orthorhombic Al4CuZr2 [Cmcm, #63] by r²SCAN -> shear modulus G 68.1 GPa, modulus of elasticity in tension 172 GPa, Poisson's ratio ν 0.26, volumetric mass density 4.91 g/cm³, B 120 GPa, universal elastic anisotropy (A_U) 0.86
tetragonal Ti3Sm2Na2O10 [I4/mmm, #139] by r²SCAN -> shear modulus G 66.2 GPa, modulus of elasticity in tension 171 GPa, Poisson's ratio ν 0.29, volumetric mass density 5.26 g/cm³, B 135 GPa, universal elastic anisotropy (A_U) 0.83